GeCr2SiSe6 [R3], sheet, 2 layers | rVV10 | magnetic moment 0.60 μB/atom
Cd4TeSe3 [P-43m] | PBE | cell volume per atom 31.3 Å^3/atom
MgO [Fm-3m], (110) surface, 19.3 Å film | r2SCAN+D4 (remark: doubtful: it includes the strain energy of another functional's geometry) | surface energy 2.64 J m-2 [experiment: MgO (Fm-3m): mean surface energy 1 J/m² (298 K, in vacuum or inert gas)]
CuCaP [P6₃/mmc], (11-20) slab, 4.0 Å thick | PBE | electron affinity 2.91 eV